Calculated properties

Formula; System; Method; Remark; Result
wurtzite-type ZnO containing 8.33 at.% substitutional sulfur on an anion basis; stress-free conditions, Zn48O44S4 computational cell, 48 formula units reversing polarization by the lowest-barrier unconstrained path located; DFT (LDA); not checked against measurements; polarization switching barrier 67.0 meV per formula unit
La-doped polar orthorhombic Hf0.5Zr0.5O2 (Pca2₁) with La on 12.5% of cation sites and charge-compensating vacancies on 3.12% of O sites; (111) thin film, in-plane biaxial strain +2%, one Hf14Zr14La4O62 quasirandom supercell, homogeneous ferroelectric switching along the Pbcm path in which O²⁻ penetrates the cation planes; HSE06 on r²SCAN+rVV10 geometries; "not checked against measurements; the polar phase is strongly distorted; includes an atom's hop to another site"; polarization switching barrier 202.0 meV per formula unit
Sc-doped polar orthorhombic HfO2 (Pca2₁) with Sc on 6.25% of cation sites and charge-compensating vacancies on 1.56% of O sites; Hf30Sc2O63 SQS (one configuration), (001) film strained biaxially by -2%, collective polarization reversal with role reversal of polar and spacer layers; HSE06 on r²SCAN+rVV10 geometries; not checked against measurements; polarization switching barrier 66.5 meV per formula unit
polar orthorhombic ZrO2 (space group Pca2_1) with 12.5% of the cations replaced by Y and 6.25% by W; σ = 0, Zr26Y4W2O64 SQS (one configuration), homogeneous P reversal through P4_2/nmc; DFT-r2SCAN; "not checked against measurements; the tetragonal structure is distorted"; "polarization switching barrier 13.7 meV per formula unit; reaction energy of polarization switching, E_final − E_initial, without dopant rearrangement -2.9 meV per formula unit; P_s = ΔP/2 along the c axis 42.9 μC cm⁻²"
wurtzite GaN with Ca on 8.33% of the cation sites and Zr on 8.33% of the cation sites; (0001) film at 0% biaxial strain, one quasi-random Ga40Ca4Zr4N48 cell, uniform polarization reversal through the layered hexagonal structure; DFT-r2SCAN; not checked against measurements; "polarization switching barrier 431.5 meV per formula unit; reaction energy of polarization switching, E_final − E_initial, without dopant rearrangement 13.1 meV per formula unit; P_s = ΔP/2 along the c axis 122.7 μC cm⁻²"
polar orthorhombic ZrO2 (No. 29) with 3.12% of the anions replaced by C and 3.12% of the O sites vacant to balance charge; zero stress, Zr32C2O60 supercell, homogeneous switching with the polar and spacer layers exchanging roles; HSE06 on r²SCAN+rVV10 geometries; not checked against measurements; polarization switching barrier 44.7 meV per formula unit
polar Pca2₁ phase of Hf0.5Zr0.5O2 with 6.25 cat.% Sc and H on 3.12% of anion sites; σ = 0, Hf15Zr15Sc2O62H2 SQS (one configuration), homogeneous P reversal through P4_2/nmc; DFT-PBEsol; not checked against measurements; "polarization switching barrier 55.7 meV per formula unit; reaction energy of polarization switching, E_final − E_initial, without dopant rearrangement 7.1 meV per formula unit; P_s = ΔP/2 along the c axis 51.9 μC cm⁻²"
polar orthorhombic ZrO2 (space group Pca2_1) with 3.12% of the cations replaced by Sr and 3.12% by Mo; zero stress, single Zr30SrMoO64 SQS, lowest-energy unconstrained switching path found, 32 f.u. reversed; DFT (LDA); not checked against measurements; polarization switching barrier 16.0 meV per formula unit
Sr/Zr co-substituted wurtzite AlN with cation-site fractions of 25% Sr and 25% Zr; zero stress, single Al24Sr12Zr12N48 SQS, lowest-energy unconstrained switching path found, 48 f.u. reversed; DFT (LDA); "not checked against measurements; the path passes a structure below both polar states"; polarization switching barrier 15.1 meV per formula unit
Zn/Ti co-substituted wurtzite GaN with cation-site fractions of 8.33% Zn and 8.33% Ti; film orientation (0001), 0% biaxial strain, single quasi-random Ga40Zn4Ti4N48 supercell, lowest unconstrained path located for switching 48 formula units; DFT-PBEsol; not checked against measurements; polarization switching barrier 98.6 meV per formula unit
polar Pca2₁ phase of ZrO2 with 3.12 cat.% Y and Cl on 1.56% of anion sites; zero pressure, single Zr31YO63Cl SQS realization, uniform (no nucleation or domain walls) switching via Pbcm with through-plane O displacement past the cations; DFT-PBEsol; not checked against measurements; "polarization switching barrier 128.1 meV per formula unit; reaction energy of polarization switching, E_final − E_initial, without dopant rearrangement 5.0 meV per formula unit; P_s = ΔP/2 along the c axis 64.3 μC cm⁻²"
polar orthorhombic Hf0.5Zr0.5O2 (space group Pca2_1) with 6.25% of the cations replaced by Y and 6.25% by Ta; Hf14Zr14Y2Ta2O64 SQS (one configuration), (001) film strained biaxially by 0%, collective polarization reversal with role reversal of polar and spacer layers; HSE06 on r²SCAN+rVV10 geometries; not checked against measurements; polarization switching barrier 50.6 meV per formula unit